Simulation summary

Crystal & Case & Theory & Remark & Near-Fermi-level density of states (DOS, window half-width ≈ 0.4 eV) [states/eV per atom] \\
\hline
gamma-brass In₄Ag₉ & neutral Agᵢ center, 52-atom supercell & r²SCAN & doubtful & 0.246 \\